First-principles data

With r2SCAN+rVV10, we obtain for amorphous Sn56In44 oxide (remark: a learned potential made the glass) a density of 6.724 g/cm3, a modulus of elasticity of 127 GPa, a mean coordination of the cations of 5.85, a mean bond distance of 2.112 Å and a formation energy per atom of -1.77 eV/atom.
With r2SCAN+rVV10, we obtain for amorphous Ti61Ge30Ta9 oxide (remark: a learned potential made the glass) a density of 4.357 g/cm3, a modulus of elasticity of 92.5 GPa, a mean coordination of the cations of 5.08, a mean bond distance of 1.886 Å and a formation energy per atom of -2.79 eV/atom.
With r2SCAN+rVV10, we obtain for a-In2O3-SiO2-MgO (molar ratio 63.9:26.2:9.8) (remark: a learned potential made the glass) a density of 5.995 g/cm3, a modulus of elasticity of 99.8 GPa, a mean coordination of the cations of 5.32, a mean bond distance of 2.088 Å and a formation energy per atom of -2.06 eV/atom.
Calculations on amorphous As45Ga16Se39 with r2SCAN+rVV10 (remark: a learned potential made the glass) yield a density of 4.680 g/cm3, a modulus of elasticity of 25.5 GPa, an average CN of 2.93, a mean bond distance of 2.454 Å and a formation energy per atom of -0.187 eV/atom.
With r²SCAN, we obtain for Ni54Co27Zr19 amorphous alloy (remark: a learned potential made the glass) a density of 8.469 g/cm3, an average CN of 12.1, a mean bond distance of 2.611 Å and a formation energy per atom of -0.141 eV/atom.
Calculations on amorphous B42Al28Si22P8 oxide with r2SCAN+rVV10 (remark: a learned potential made the glass) yield a density of 2.183 g/cm3, a modulus of elasticity of 52.1 GPa, a mean coordination of the cations of 3.65, a mean bond distance of 1.568 Å and a formation energy per atom of -2.78 eV/atom.
With r2SCAN+rVV10, we obtain for a-SiO2-P2O5-Al2O3 (molar ratio 74.2:17:8.8) (remark: a learned potential made the glass) a density of 2.364 g/cm3, a modulus of elasticity of 64.7 GPa, a mean coordination of the cations of 4.04, a mean bond distance of 1.616 Å and a formation energy per atom of -2.80 eV/atom.
Calculations on a-SnO2-Al2O3-SiO2 (molar ratio 60.2:13.6:26.1) with r2SCAN+rVV10 (remark: a learned potential made the glass) yield a density of 4.834 g/cm3, a modulus of elasticity of 109 GPa, a mean coordination of the cations of 5.05, a mean bond distance of 1.926 Å and a formation energy per atom of -2.29 eV/atom.